First-principles data

interstitial H near the amorphous SiO2/β-Ga2O3(-201) interface, 5.2 Å into the β-Ga2O3 from interface 2, bonded to 1 O at charge +1, bonded to 2 Ga at charge -1; DFT-r2SCAN (remark: one site in one model; shallow levels aren't counted); most stable charge state q with Fermi level at the valence-band maximum of β-Ga2O3: 1 e; stable charge state q for EF at conduction-band minimum of β-Ga2O3: -1 e